DFT results

Y₂Co₂RhSi (space group C2/m) / GGA-PBEsol (remark: without LO-TO splitting) / highest phonon wavenumber at q = 0 (without LO–TO splitting): 343 cm^-1
WAl₃ (space group P4/mmm) / GGA-PBEsol / cell volume per atom: 15.6 Å^3/atom
B1 gallium nitride, +2% axial strain along [001] at fixed cross-section / HSE / calculated minimum direct band gap: 3.699 eV [measured: unstrained GaN (wurtzite, P63mc): band gap 3.39 eV (298 K)]
Ga₄PAs₂Sb (space group I-4) / GGA-PBEsol / cell volume per atom: 23.3 Å^3/atom
Mn2PtSn (space group F-43m) / GGA-PBEsol (remark: not the ground state) / B_0: 67 GPa
TiCuRhGa (space group F-43m) / GGA-PBEsol (remark: without LO-TO splitting) / highest phonon wavenumber at q = 0 (without LO–TO splitting): 242 cm^-1
AgAl6 (space group C2/m) / EAM (force field) / lowest zone-centre optic mode frequency (negative when imaginary): 82.41 cm^-1
MoRh (space group P-6m2) / LAK / cell volume per atom: 15.2 Å^3/atom